Simulation summary

the reaction CHCHCCHCHCHO* → CHCHCCHCHCO* + H* on Rh(100)
functional: RPBE//rev-vdW-DF2
intrinsic activation energy of the surface step, from the adsorbed reactant: 0.17 eV

baddeleyite-type HfO₂, P at an interstitial site, direction-averaged, defect charge +3, carrier-phonon scattering not included
functional: PBEsol (partly with r2SCAN force constants) + T-matrix and Boltzmann transport
remark: the same calculation in r2SCAN missed its lab check on dopants that give free carriers; the defect's scattering is probably a little low; the host's anharmonic force constants fit less well than usual
κ_L at 300 K with 1 × 10¹⁷ defects/cm³: 13.1 W m-1 K-1
phonon thermal conductivity at 300 K and a defect density of 1 × 10¹⁸ cm⁻³: 13.1 W m-1 K-1
phononic thermal conductivity at 300 K with 1 × 10¹⁹ defects per cubic centimetre: 12.6 W m-1 K-1
k_ph (300 K, defect conc. 1e20 cm⁻³): 9.77 W m-1 K-1
phonon thermal conductivity at 300 K and a defect density of 1 × 10²¹ cm⁻³: 4.90 W m-1 K-1

α-Al₂O₃, substitutional N on the O site paired with Cu at an interstitial site, charge +2, spin 1, about C1 symmetry, nucleus: O with 4 Al at 1.86 to 1.99 Å, 4.59 Å from the atom with the most spin
functional: r2SCAN on HSE06 geometries
remark: in a test radical the isotropic part was over 25% off the all-electron value
isotropic hyperfine parameter a for ¹⁷O: -4.87 MHz
¹⁷O anisotropic HFCC A_aniso (A∥ = A_iso + 2A_aniso): -2.12 MHz

Hf(OH)₃-NHHf(OH)₃ + H2O reaction (aq, Hf–N cleavage, cluster model of oxidized Hf nitride surface), model with 3 extra explicit waters, bond hydrolysis in pure water
functional: r2SCAN-D4/SMD//B3LYP-D4
remark: this method missed its lab check; the change with temperature is unreliable; the metal has fewer neighbors than in many solids, so may react far more easily than its film; the metal may hold too few waters; ωB97M-V's barriers on metals are below measured ones; forms with a further bridge, which can be much lower, were left out
log10(k_Eyring/s⁻¹) per bond at 80 °C in pure water: 3.5
log10(k_Eyring/s⁻¹) per bond at 160 °C in pure water: 5.0